Calculated properties

LAK on r²SCAN geometries run on amorphous InGaZnO4, O atom (bonded to 1 In, 1 Ga and 2 Zn; 2.93 Å from the defect) at interstitial H (charge -1; as H on metal; nearest metals Ga at 1.7 Å, Zn at 1.8 Å, Ga at 2.9 Å, Zn at 2.9 Å and Ga at 3.2 Å) (remark: such values missed their lab check; a learned potential made the glass; usually not the lowest form at this charge) finished: NQCC C_Q for ¹⁷O = 2.84 MHz
ωB97M-V without VV10//ωB97X-D3(BJ) run on gaseous VMe2, name: dimethylvanadium (remark: not checked against measurements) finished: static electronic polarizability (αxx + αyy + αzz)/3 = 10.8 Å3
HSE06 on r²SCAN geometries run on 4H-SiC (P63mc) at a substitutional Ga doping level of 7.6×10²⁰/cm³ (1.56% of C lattice sites), periodic array of neutral dopants, site beside 4 Si (hexagonal), at the undoped r2SCAN lattice, site symmetry 3m, no spin-orbit coupling (remark: not checked against measurements; another form is close in energy, and other methods may prefer it; one dopant per cell can't show mixed charge states) finished: no. of free carriers per dopant (host conduction or valence band) = 0.00
r²SCAN+rVV10//rev-vdW-DF2 run on the reaction SiHCl2* → SiHCl* + Cl* on Cu(111) (remark: not checked against measurements) finished: ΔE of reaction with adsorbates at infinite separation = -0.09 eV
ωB97X-D3(BJ) run on gaseous SOF4, name: thionyl tetrafluoride finished: ∠(F–S–O)_max = 124 °
RPBE//rev-vdW-DF2 run on reaction C2H4* → 2 CH2* on Mo/Si-terminated tetragonal MoSi2(110) (remark: not checked against measurements) finished: ΔE of reaction with adsorbates at infinite separation = 0.04 eV
r²SCAN + SOC run on D022 Al3Ta, D022 structure (remark: not checked against measurements) finished: ρλ along the a axis at constant λ = 78.3 ×10⁻¹⁶ Ω m², (ρ₀λ)_c, constant mean free path = 73.1 ×10⁻¹⁶ Ω m², product of bulk resistivity and electron mean free path, averaged over current directions, with constant mean free path = 76.5 ×10⁻¹⁶ Ω m²
PBEsol on r²SCAN+rVV10 geometries run on Pca2_1 HfO2 (001) slab in vacuum (4 cation layers), polar axis c, with 2 × (O replaced by 2 F) on each face per 26 Å² cell, faces named by its polarization as cut (remark: not checked against measurements; the film left that phase as it relaxed, and what it became depends on the search) finished: surface excess energy per unit area, averaged over the top and bottom surfaces and referenced to the crystal and free HF and H2O at 0 K = -1.366 J/m^2, ΔE vs. bulk m-phase (P21/c) and free HF and H2O at 0 K = -498.4 meV per cation, vacuum level step across the film (positive-polarization side minus negative-polarization side) = 0.00 eV
harmonic transition-state theory on RPBE//rev-vdW-DF2 run on AlH(CH3)2Cl* -> Al(CH3)2Cl* + H* on γ-TiAl(110) with Al termination (remark: a bond is so stretched that an adsorbate may be little more than its pieces; the saddle has no imaginary mode on a rigid slab) finished: 200 °C forward rate constant, log10(k/s⁻¹) = 12.2, 300 °C forward rate constant, log10(k/s⁻¹) = 12.2, 400 °C forward rate constant, log10(k/s⁻¹) = 12.2
LDA on r²SCAN+rVV10 geometries run on Y on the Hf sublattice at the 180° domain boundary on (010) in polar orthorhombic HfO2 (Pca2_1, No. 29), with the tetragonal pattern reversed and the polar layers in register, which is locally Pbca, charge -1, defect at (0, 0, 0) of the non-polar parent's cell, one defect per 53 Å² of wall (remark: not checked against measurements; uncorrected for its images' field, which can attract the wall) finished: defect–domain-wall binding energy (positive = attractive) = 0.037 eV, absolute difference in defect energy between the two domains = 0.000 eV
r2SCAN meta-GGA run on zinc-blende SiGe (space group F-43m), Ir on Si's site, an ordered alloy, in its lowest form at each charge (remark: the same atoms are lower as another defect; the spin is unsure; not checked against measurements) finished: charge-state transition level (0/-1) referenced to the VBM = 0.73 eV, pressure coefficient of the energy separation from the VBM up to the (0/-1) level = -3 meV/GPa, shift per unit pressure of the (0/-1) trap depth measured from the conduction band edge, EC − ET = -15 meV/GPa
r²SCAN+rVV10 run on NH2/OH/NH-terminated amorphous Si2N2O (1.7, 3.4 and 3.4 groups/nm², respectively), reaction O-H* + Ge2H6 → O-GeH2(GeH3)* + H2, 1.18 nm² cell (remark: one patch of a glass that a learned potential made; the slab has a lower form) finished: H-H separation at the saddle point (bond formed in the reaction) = 0.84 Å, dTS(Ge–O) of the bond formed in the reaction = 2.89 Å, dTS(O–H) of the bond cleaved in the reaction = 1.50 Å, dTS(Ge–H) of the bond cleaved in the reaction = 2.06 Å, minimum possible magnitude of the transition state's imaginary frequency = 467 cm-1, ΔZPE‡ relative to the separated reactants = 0.00 eV